Simulation summary

Within r2SCAN, amorphous SiOₓ (x = 1.5) containing one interstitial Zn atom (charge +1, mean over cells' lowest sites) (remark: this method missed its lab check; the glass is a bond-switching model) is found to have a distance between Zn and the closest atom of 2.10 angstrom. Within r2SCAN, an extra Zn atom in amorphous SiO2 (charge 0, mean over cells' lowest sites) (remark: this method missed its lab check; a learned potential made the glass) is found to have a distance between Zn and the closest atom of 3.38 angstrom. an extra Zn atom in hydrogenated amorphous carbon (a-C:H) with 36% H (charge 0, mean over cells' lowest sites) was studied in r2SCAN (remark: this method missed its lab check; the glass is a bond-switching model), where its distance between Zn and the closest atom equals 1.52 angstrom. an excess Zn atom in non-crystalline AlN (charge +2, mean over cells' lowest sites) was studied in r2SCAN (remark: this method missed its lab check; a learned potential made the glass), where its distance between Zn and the closest atom equals 1.88 angstrom.